Simulation summary

iridium (Fm3̄m), free-standing [111] nanowire (d = 0.44 nm), 7 atoms per unit cell, competing magnetic state with local moments up to 0.79 μ_B summing to 4.14 μ_B by PBEsol on rescaled r2SCAN geometries => total energy per 7-atom cell referenced to the spin configuration whose moments reach 1.41 μB and add up to 7.3 μB 0.061 eV
reaction H2* → 2 H* on Al-terminated γ-TiAl(110) precovered with 13.9 N per nm², 1.37 nm² surface supercell by harmonic transition-state theory on r2SCAN+rVV10//rev-vdW-DF2 (remark: the same calculation in rev-vdW-DF2 missed its lab check on clean surfaces' barriers; the surface itself rearranges; the layer rearranges into a lower form than its reference; an adsorbed state may be short-lived; the layer has a lower arrangement that the search missed; counts from the reactant's rearranged layer; the top may be too high, as its layer is in a higher form than the reactant's; may include a further rebuilding of the surface; a lower path may have been missed; the slab's lower magnetic state isn't used) => lg(k_fwd/s⁻¹) at 200 °C 6.9, lg(k_fwd/s⁻¹) at 300 °C 7.9, lg(k_fwd/s⁻¹) at 400 °C 8.5
ML WSe₂, one impact of a neutral 25 eV Ar atom, at normal incidence onto a 0 K slab, trajectory passing 1.12 Å from Se at the top and 1.16 Å from W 1.7 Å lower, depths measured from the host's highest atom, positive downward, negative above by r2SCAN molecular dynamics (remark: one trajectory, not a mean) => instantaneous penetration depth of the projectile at 59.8 fs -0.83 Å, instantaneous penetration depth of the projectile at 75 fs -1.41 Å, instantaneous penetration depth of the projectile at 88.1 fs -2.03 Å, instantaneous penetration depth of the projectile at 112.3 fs -3.29 Å, instantaneous penetration depth of the projectile at 124.1 fs -3.92 Å
fluorine at the (001) twist boundary (Σ5) of fcc copper, replacing Cu, 3.13 solute atoms per nm² by LAK + Landauer transport (remark: the same calculation in r2SCAN missed its lab check on pure metals' clean boundaries; the solute changed the boundary's structure; may not be converged) => additional specific resistance due to the solute 0.302 fΩ m², ASR (area-specific resistance) 0.458 fΩ m², average electron reflection coefficient 33.6 %, G/A (Landauer) 0.7328 ×10¹⁵ S/m²